Calculated properties

When Sc2Pt9In (space group P4/mmm) is calculated with r2SCAN, the total DOS at the Fermi energy calculated with SOC is 0.72 per eV per atom.

We ran r2SCAN+rVV10 on C18H14CuN8 (space group P-1) and found that its saturation magnetisation μ_0M_s is 0.027 T.

When Th(SO4)(TeO3) (space group P21/c) is calculated with r2SCAN+rVV10, the Te 5p PDOS per atom integrated over occupied states is 1.8, the centre of gravity of the occupied Te 5p states with respect to the top of the valence band is -3.56 eV, the S 3p PDOS per atom integrated over occupied states is 1.2, the centre of gravity of the occupied S 3p states with respect to the top of the valence band is -6.22 eV, the O 2p PDOS per atom integrated over occupied states is 4.8 and the centre of gravity of the occupied O 2p states with respect to the top of the valence band is -2.45 eV.

When C18H14Br4 (space group P-1) is calculated with r2SCAN+rVV10, the nearest-neighbour C–H distance is 1.08 angstrom, the minimum C–C interatomic distance is 1.39 angstrom and the nearest-neighbour C–Br distance is 1.94 angstrom.